Compound, Space group, System, Method, "Distance from the V atom to its nearest neighbour, Sb (charge 0) [Å]", Displacement of the V atom from the lattice site (charge 0) [Å], "Distance from the V atom to its nearest neighbour, Sb (charge -1) [Å]", Displacement of the V atom from the lattice site (charge -1) [Å]
AlSb, No. 216, vanadium on the aluminum site, r²SCAN+rVV10, 2.67, 0.10, 2.68, 0.13